1. Ru$_2$BC (P-6m2), 1/1 SL: RPA@r2SCAN heat of formation 0.1 eV atom⁻¹